* InAlO$_{3}$ [No. 160], neutral Al interstitial (Al$_\text{i}$), 35-atom cell, from the pure elements: PBE+D3 (remark: doubtful: it includes the strain energy of another functional's geometry) formation energy E$_{f}$ 2.51 eV
* WMoS2Se2 [P-6m2], neutral O interstitial, 24-atom cell, from the pure elements: PBE+D3(BJ) formation energy E$_{f}$ 0.86 eV
* ordered Ge$_{0.625}$Si$_{0.375}$ [No. 156], neutral H interstitial (H$_\text{i}$), 32-atom cell, Ge-rich: PET-OMat-S (machine-learned potential) formation energy E$_{f}$ 1.16 eV
* B20 osmium monosilicide, neutral missing Os atom (v$_\text{Os}$), 32-atom cell, Si-rich: PET-OMat-S (machine-learned potential) formation energy E$_{f}$ -0.44 eV